the Mg2CdZnTe4(11-20) surface [R3m] (6.7 Å slab) was studied in DFT (PBEsol), where its ionisation energy equals 5.46 eV. Within DFT-LDA, the chalcopyrite Ga0.5Al0.5As(1 1 0) surface (18.0 Å slab) is found to have an ionisation energy of 5.19 eV. A two-dimensional structure of YI3 [R-3] (1 monolayer) was studied in HSE06+D3, where its ionisation energy equals 7.25 eV. the BaPbCl4(1 0 1) surface [P4/mmm] (4.1 Å slab) was studied in r2SCAN meta-GGA, where its ionisation energy equals 7.17 eV. Within r2SCAN meta-GGA, the NaBTiO4(1 0 0) surface [I-4] (4.9 Å slab) is found to have an ionisation energy of 5.89 eV. A two-dimensional structure of PtSe2 [R-3m] (2-layer) was studied in r2SCAN meta-GGA, where its ionisation energy equals 5.53 eV. A two-dimensional structure of ordered W0.5Mo0.5S2 was studied in rSCAN, where its ionisation energy equals 6.09 eV. the In2PBi(1 1 0) surface [I-42d] (6.7 Å slab) was studied in DFT (PBEsol), where its ionisation energy equals 4.55 eV.